CeNiSiH2 [P63/mmc]; DFT (r2SCAN); E$_{form}$ -0.7 eV/atom
K$_{2}$NpPaTe$_{4}$ [P2/m]; r2SCAN+rVV10; E$_{form}$ -1.3 eV/atom
Ba2ZnAl7 [P-4m2]; DFT (r2SCAN); E$_{form}$ -0.3 eV/atom
C26H36N4O6 [P-1]; r2SCAN+rVV10; E$_{form}$ -0.3 eV/atom
Rb3CuBr5 [Ibam]; r2SCAN+rVV10; E$_{form}$ -1.5 eV/atom
SrGaSbO [P63mc]; DFT (r2SCAN); E$_{form}$ -1.6 eV/atom
BNi$_{3}$Sr [Imma]; DFT (r2SCAN); E$_{form}$ -0.2 eV/atom
EuGe$_{2}$Na$_{4}$Te$_{6}$ [C2]; r2SCAN+rVV10; E$_{form}$ -0.9 eV/atom
silver orthovanadate (Ag$_{3}$VO$_{4}$) [P-43n]; DFT (r2SCAN); E$_{form}$ -1.2 eV/atom
TlPr(SO4)2 [R-3]; DFT (r2SCAN); E$_{form}$ -2.0 eV/atom
B$_{2}$Co$_{5}$Ga [Immm]; DFT (r2SCAN); E$_{form}$ -0.1 eV/atom
AgBr$_{6}$NaZn$_{2}$ [C2/c]; r2SCAN+rVV10; E$_{form}$ -1.0 eV/atom
Cr$_{4}$MoZr [F-43m]; DFT (r2SCAN); E$_{form}$ 0.2 eV/atom
Ag$_{4}$Au$_{3}$Pt$_{2}$ [C2/m]; DFT (r2SCAN); E$_{form}$ 0.0 eV/atom
Li$_{23}$Sr$_{6}$ [Fm-3m]; DFT (r2SCAN); E$_{form}$ 0.0 eV/atom
Mg$_{7}$Sn$_{4}$Sr$_{3}$ [C2/m]; DFT (r2SCAN); E$_{form}$ -0.5 eV/atom
La6YTe8 [Fm-3m]; r2SCAN+rVV10; E$_{form}$ -1.8 eV/atom
CaNi4Ge6 [I-42m]; DFT (r2SCAN); E$_{form}$ -0.3 eV/atom
In$_{3}$Ti$_{3}$Zr$_{2}$ [Immm]; DFT (r2SCAN); E$_{form}$ -0.3 eV/atom
CaTiTaIr2 [I-4m2]; DFT (r2SCAN); E$_{form}$ -0.7 eV/atom
Cl$_{2}$Eu$_{2}$O$_{3}$Si [I4/m]; DFT (r2SCAN); E$_{form}$ -3.1 eV/atom
BiHgI [C2/m]; r2SCAN+rVV10; E$_{form}$ -0.2 eV/atom
P$_{2}$S$_{6}$Zr [R3]; r2SCAN+rVV10; E$_{form}$ -0.8 eV/atom
YSc2Sn [Cmcm]; DFT (r2SCAN); E$_{form}$ -0.5 eV/atom